First-principles data

formula; space group; method; remark; enthalpy of formation [eV per atom]
TiNb2Mo5; I4/mmm; WC; -; -0.11
Mg2AgAuO4; Cmmm; MS0; -; -1.49
rhombohedral LaYSbBi; R3m; HSE06; -; -1.34
cubic RbKCl2; Fm-3m; r2SCAN; -; -2.18
orthorhombic Ni2Cu2AlIn2; Amm2; PET-OMat-S (machine-learned potential); -; -0.09
monoclinic Sn3Ge3SeS3Te2; Cm; AM05; doubtful: it includes the strain energy of another functional's geometry; -0.31
tetragonal Mn2AlSi; P4/mmm; PET-OMat-S (machine-learned potential); -; -0.35
tetragonal BaLaS2F; P4/nmm; HSE06; -; -2.83
orthorhombic LaAlGe2; Cmcm; PBEsol; -; -0.54
orthorhombic Sc2NiPtSe7; Imma; PET-OMat-S (machine-learned potential); -; -0.82
Sr2Ni4Mg5Zn; Cmmm; PET-OMat-S (machine-learned potential); -; -0.10
rhombohedral SrCa2MgAu4; R-3m; r²SCAN+D3(BJ)-ATM; doubtful: it includes the strain energy of another functional's geometry; -0.72
trigonal Ba3Bi2S8; P-3m1; LAK; -; -1.07
rhombohedral HfZrTi3N5; R3m; r2SCAN; -; -1.90
orthorhombic Sc2SbSe; Pnma; PBEsol; -; -1.36
MgCu2Se2; R-3m; PBEsol; -; -0.50